Simulation summary

Compound  Case  Theory  Remark  Frozen-geometry removal energy E_rem of neutral H [eV]
Si(111), with one OH on each top Si atom  recoil ejection of H from the surface, H recoil perpendicular to and away from the surface, site 0.01 Å below the outermost atom, 1 H–O surface bond, cell area 1.15 nm², 0 K  HSE06 on r²SCAN geometries  the same calculation in r2SCAN missed its lab check on differences between elements' cohesive energies  4.83